Calculated properties

compound, space group, theory, result
TlH2SCl, Pmma, r²SCAN+rVV10, absolute value of the nuclear quadrupole coupling constant of chlorine 3.32 MHz; frequency of the uppermost Cl NQR line 1.72 MHz
intermetallic HfCoNiCu, Pmmm, r²SCAN, absolute value of the nuclear quadrupole coupling constant of cobalt 41.1 MHz; frequency of the uppermost Co NQR line 8.80 MHz; zz component of the Ni electric-field-gradient tensor in its principal axis system -3.40 ×10²¹ V/m²; ηQ(Ni) 0.55; absolute value of the nuclear quadrupole coupling constant of nickel 13.3 MHz; frequency of the uppermost Ni NQR line 6.98 MHz
intermetallic Y5In2Bi2, Cmce, r²SCAN+rVV10, absolute value of the nuclear quadrupole coupling constant of bismuth 55.5 MHz; frequency of the uppermost Bi NQR line 8.63 MHz
NbRb2I5Br, I4mm, r²SCAN+rVV10, absolute value of the nuclear quadrupole coupling constant of niobium 53.5 MHz; frequency of the uppermost Nb NQR line 8.92 MHz; zz component of the Br electric-field-gradient tensor in its principal axis system 11.6 ×10²¹ V/m²; ηQ(Br) 0.00; absolute value of the nuclear quadrupole coupling constant of bromine 86.5 MHz; frequency of the uppermost Br NQR line 43.3 MHz
lanthanum scandium hafnium phosphide La2ScHfP4, P2/m, r²SCAN, absolute value of the nuclear quadrupole coupling constant of hafnium 224 MHz; frequency of the uppermost Hf NQR line 44.0 MHz
Co2Ni2Rh, C2/m, r²SCAN, absolute value of the nuclear quadrupole coupling constant of nickel 3.21 MHz; frequency of the uppermost Ni NQR line 1.64 MHz; zz component of the Rh electric-field-gradient tensor in its principal axis system -1.42 ×10²¹ V/m²; ηQ(Rh) 0.79
intermetallic Sr2GaSnBi, Pmmn, r²SCAN+rVV10, absolute value of the nuclear quadrupole coupling constant of bismuth 561 MHz; frequency of the uppermost Bi NQR line 92.0 MHz
Cu4KAsS4, P2_1, r²SCAN, absolute value of the nuclear quadrupole coupling constant of arsenic 129 MHz; frequency of the uppermost As NQR line 65.0 MHz